First-principles data

unsupported (112) nanosheet comprising 5 cationic layers of t-ZrO2 (P42/nmc), indexed with a = 3.6 Å, b = 3.6 Å, c = 5.2 Å, no adsorbates, symmetry imposed by r2SCAN+rVV10 (remark: not checked against measurements; keeps its phase only while its symmetry is held; the k-mesh can miss a band edge) => ionisation energy I (mean of top and bottom faces) 5.61 eV, depth of the conduction band minimum below the vacuum level, averaged over both faces 1.80 eV, calculated electronic band gap (counting any surface states) 3.81 eV
unsupported (110) nanosheet comprising 5 cationic layers of t-HfO2 (P42/nmc), indexed with a = 3.6 Å, b = 3.6 Å, c = 5.2 Å, no adsorbates, symmetry imposed by r2SCAN+rVV10 (remark: not checked against measurements; keeps its phase only while its symmetry is held; the k-mesh can miss a band edge) => ionisation energy I (mean of top and bottom faces) 7.48 eV, depth of the conduction band minimum below the vacuum level, averaged over both faces 3.60 eV, calculated electronic band gap (counting any surface states) 3.87 eV
a free-standing (010) film of 6 cation layers cut from monoclinic (P21/c) Hf0.5Zr0.5O2, Hf and Zr in alternate planes, with 1 H2O taken up on each face per 27 Å² cell by r2SCAN+rVV10 (remark: not checked against measurements; sensitive to the arrangement of H; the k-mesh can miss a band edge) => ionization energy of the surface with the higher vacuum level 7.11 eV, ionisation potential referenced to the lower of the two faces' vacuum levels 6.88 eV, E_vac − E_CBM at the surface with the higher vacuum level 2.67 eV, electron affinity Eea of the termination with the lower vacuum energy 2.44 eV, calculated electronic band gap (counting any surface states) 4.44 eV